We ran hybrid DFT (HSE06) on NiRh4 (No. 166) and found that its density of states within about 0.2 eV of the Fermi energy is 0.700 states/eV per atom, its spin polarisation in the vicinity of the Fermi level is 4.04 % and its maximum local spin moment is 1.304 μ_B.
We ran WC on CoSe2 (No. 12) (P = 9 GPa) and found that its density of states within about 0.2 eV of the Fermi energy is 0.307 states/eV per atom.
When Sn2Ir (No. 225) (+1.5% biaxial strain parallel to (110), zero out-of-plane strain) is calculated with MS1, the density of states within about 0.2 eV of the Fermi energy is 0.438 states/eV per atom, the Fermi velocity averaged over the Fermi surface is 7.533 10⁵ m/s, the ΔE vs. the undeformed cell is 8.043 meV per atom and the average in-plane stress (σ_xx + σ_yy)/2 (tensile > 0) is 4.324 GPa.
When InMnTi2 (No. 123) (P = 2 GPa) is calculated with DFT-LDA, the density of states within about 0.2 eV of the Fermi energy is 0.466 states/eV per atom and the Fermi velocity averaged over the Fermi surface is 2.581 10⁵ m/s.